Calculated properties

crystal; symmetry; system; theory; remark; result
Ga4Zn3PtLa2; No. 115; neutral Pt vacancy defect, pure-element reservoirs, 40-atom supercell; HSE06; doubtful: it includes the strain energy of another functional's geometry; E_f 2.50 eV
Al8AsP3Sb4; R-3m; -; r²SCAN; -; E_form -0.13 eV per atom
Ba2Zn3Ga4Sn; P-4m2; neutral Ga vacancy (site 1 of 3), 30-atom cell; r²SCAN; -; density of states within about 0.4 eV of the Fermi energy 0.342 states/eV per atom
AlCuCr (001); No. 129; 8.4 Å thick film; r²SCAN; -; surface energy 1.93 J m⁻²
Au5ScY4; No. 123; -; SevenNet-l3i5 (machine-learned potential); without LO-TO splitting; maximum zone-center phonon frequency (no LO-TO splitting) 196 cm^-1
Cu3Au-type InMg3; -; -; HSE12s; -; density of states within about 0.4 eV of the Fermi energy 0.321 states/eV per atom
Pd5Sc4Y; No. 123; Pt replacing Pd (site 2 of 3), substituted fraction x = 1/20; PBEsol; -; density of states within about 0.4 eV of the Fermi energy 0.682 states/eV per atom
CuIrMg3 (100); No. 63; 8.9 Å thick film; r²SCAN; -; "average nearest-neighbor distance 2.594 Å; separation of the film's two opposite outermost atomic planes 7.503 Å; shortest interatomic contact 2.539 Å"
Ca2Rh2Zn; C2/c; (100) surface, 14.1 Å film; PBEsol+DMFT; -; "largest long-lived d-shell local moment in the paramagnetic state 0.080 μ_B; largest instantaneous d-shell moment m_inst 0.999 μ_B; QP mass enhancement 1.107"
CdHgSSe; Pmn21; (100) surface, 4.2 Å film; HISS; -; calculated lowest direct band-gap energy E_dir 2.995 eV
melilite-type MgEu2Si2O7; -; Y replacing Eu, substituted fraction x = 1/8; r²SCAN; -; "density of states within about 0.4 eV of the Fermi energy 0.081 states/eV per atom; spin polarization near the Fermi level 34.08 %; total magnetization of the cell 49.46 μ_B; largest atomic spin magnetic moment 6.864 μ_B"
Pt2AuZn6; C2/m; (001) surface, 15.7 Å film; r2SCAN+SOC; -; work function φ 3.96 eV
Rh4Ir5 (001); No. 139; 7.6 Å thick film; r2SCAN+SOC; -; work function φ 5.40 eV
Sn2RhLa6; No. 157; neutral native Rh interstitial, cell size N_atoms = 27; r²SCAN; -; density of states within about 0.4 eV of the Fermi energy 0.935 states/eV per atom
CdCu2GeSe2Te2; No. 42; -; PET-MAD-S 1.6 (machine-learned potential); -; "Voigt–Reuss–Hill shear modulus 20.38 GPa; Young's modulus E in the Hill approximation 54.31 GPa; Hill-averaged Poisson ratio 0.333"
zirconium oxide; No. 137; Te replacing Zr, substituted fraction x = 1/8; PBEsol; -; "lattice constant a 3.611 Å; unit-cell edge length c 5.214 Å; average distance from the impurity site to the 4 nearest atoms 2.090 Å; atomic volume change ΔΩ/Ω0 2.197 %"
RhMnP (010); No. 62; 5.4 Å thick film; PBEsol; -; "density of states within about 0.2 eV of the Fermi energy 0.518 states/eV per atom; spin polarization near the Fermi level -13.74 %; largest atomic spin magnetic moment 3.292 μ_B"
Ag12InAl3; P4/mmm; neutral Ag vacancy (site 4 of 5), 32-atom cell, from the pure elements; PET-OMAD-S (machine-learned potential); -; E_f 0.69 eV
SnPb2SeTe2 (11-20); No. 156; 6.7 Å thick film; PET-MAD-S 1.6 (machine-learned potential); -; surface energy 0.44 J m⁻²
AlFeGe; No. 107; -; v2-sregTM; -; "density of states within about 0.4 eV of the Fermi energy 0.195 states/eV per atom; spin polarization near the Fermi level 83.88 %; largest atomic spin magnetic moment 1.151 μ_B"
MnNb2Ta2 (101); No. 139; 12.4 Å thick film; r²SCAN; -; density of states within about 0.2 eV of the Fermi energy 0.860 states/eV per atom
GaInNAs; No. 156; -; SevenNet-0 (machine-learned potential); -; volume 20.0 Å³/atom
Pb5Se4Te; I4/mmm; (100) surface, 8.7 Å film; r²SCAN; -; calculated lowest direct band-gap energy E_dir 1.254 eV
wolframite-type MgMoO4; P2/c; Si substituting for Mg, 1 in 4; PBEsol+DMFT; -; "largest long-lived d-shell local moment in the paramagnetic state 0.863 μ_B; largest instantaneous d-shell moment m_inst 1.653 μ_B"